DFT results

Calculations on the reaction Mo(cht)(CO)3 → Mo(cht)(CO)2* + CO (Mo(cht)(CO)3 = tricarbonyl(cycloheptatriene)molybdenum) at a full inhibitor layer of (dimethylamino)trimethylsilane (bound by SiMe3(NMe2) + H* → SiC3H9* + C2H7N; 2.8 per nm²) on a-SiO$_2$ with an OH site density of 4.1 sites/nm² (1.45 nm² surface unit cell, gas-phase pressure of 10 Pa) with transition-state theory on ωB97M-V//r2SCAN+rVV10 (remark: not checked against measurements; a spectator ligand has slipped on or left its metal; from a constrained structure, not a true saddle; one patch of a glass that a learned potential made; the slab has a lower form; with estimated vibrations) yield a log10 of the first-order rate constant for reaction of the adsorbed species, in s⁻¹, at 250 °C of -13.8.